heavily Sc-doped GaN (P6₃mc) at a doping level of 6.1×10²⁰ cm⁻³ (1.39% of Ga replaced), periodically doped with neutral impurities, r2SCAN cell parameters from before doping, excluding SOC by LAK on r2SCAN geometries (remark: not checked against measurements) -> mean energy of the Sc d level in the conduction band (above the valence band edge) 5.06 eV, bottom of the Sc d level in the conduction band (above the valence band edge) 4.83 eV, top of the Sc d level in the conduction band (above the valence band edge) 5.60 eV, filling of the Sc d level in the conduction band 0.0 %, share on Sc of the Sc d level in the conduction band 51 %